formula	case	theory	remark	maximum change in Ru–C bond length upon adsorption [Å]	maximum change in C–H bond length upon adsorption [Å]
ruthenocene (RuCp2) on the adsorbate-free Ir(111) surface	molecularly adsorbed at 0.98 per nm²	r2SCAN+rVV10	partly dissociated, with a bond stretched by over 18%; at best metastable, as a reacted form is lower in r2SCAN+rVV10	2.170	0.017